With B2GP-PLYP-D3(BJ)//ωB97X-D3(BJ), we obtain for the gas-phase ion-pair formation e⁻ + PtHMe3 → PtHMe2⁺ + CH3⁻ + e⁻ (remark: not checked against measurements) a thermodynamic threshold energy at 0 K of 8.70 eV.
With B2GP-PLYP-D3(BJ)//ωB97X-D3(BJ), we obtain for the gas-phase dissociation FeCpH → FeH + Cp (remark: not checked against measurements; spin-contaminated) a BDE at 0 K of 3.98 eV.